Calculated properties

## bare TiN (100) substrate, Co atom (in C11H10Co2O5; bonded to 5 C and Co) of the adsorbed product of the step CCTBA → CO* + C11H10Co2O5* (CCTBA dissociates at its Co-C bond), adsorption density 0.86 nm⁻²
r²SCAN+rVV10 results
remark: the product may have lower forms
min. Co-C bond distance: 1.72 Å
longest Co-C bond distance: 1.98 Å
length of the Co–Co bond: 2.45 Å
height z (z = 0 at the top heavy atom of the adsorbate-free surface): 4.0 Å

## adsorbate-free Cu (100) facet, Co atom (in C6H5CoO; bonded to 6 C, and to 4 Cu of the surface) of the adsorbed product of the step CoCp(CO)2 → Co(C5H5)(CO)* + CO*, adsorption density 0.99 nm⁻²
r²SCAN+rVV10 results
remark: the product may have lower forms
min. Co-C bond distance: 1.72 Å
longest Co-C bond distance: 2.11 Å
minimum adsorbate–substrate bond length d(Co–Cu): 2.48 Å
max. Co-Cu bond length (adsorbate-substrate): 2.57 Å
height z (z = 0 at the top heavy atom of the adsorbate-free surface): 1.9 Å